First-principles data

Crystal  Symmetry  System  Theory  Volume [Å³ per atom]
cubic antiperovskite Ni3GaN  -  -  MACE-MPA-0 (machine-learned potential)  11
TaMoS3Se  P-3m1  -1.2% uniaxial strain along [11-20]  PBE+D3(BJ)  19